crystal, space group, system, theory, remark, result
InSbO3, No. 160, -, DFT-HSE06, -, calculated smallest valence-to-conduction band gap at the same k-point 4.922 eV
SrRhZnIn, No. 160, "platinum-for-rhodium substitution, 1-in-8 replacement", SevenNet-0 (machine-learned potential), -, ΔE_sub -0.82 eV
Mg3WO6, No. 148, -, DFT-HSE06, -, lattice parameter a 8.611 Å; unit cell dimension c 10.17 Å
Ni6ZnGa8, No. 148, -, DFT-HSE06, -, average DOS within approximately ±0.4 eV of the Fermi level 0.254 states/eV per atom
Mg3Pt12Au, No. 123, -, DFT-PBEsol, -, average DOS within approximately ±0.4 eV of the Fermi level 0.798 states/eV per atom
CuAsF5, No. 15, "2D sheet, 1-layer slab", rVV10, not the ground state, E_vac − E_CBM 7.57 eV
Au2Ag7, P-31m, "Ni substituting for Au, 16.7% Ni", DFT-PBEsol, doubtful, average DOS within approximately ±0.4 eV of the Fermi level 0.290 states/eV per atom
W4Ta7Mo5, No. 215, -, MS-PBEl, -, reflectivity at 589 nm 54.27 %; index of refraction n for 589 nm light 3.174; absorption index k at 589 nm 3.216; absorption index k at 193 nm 3.495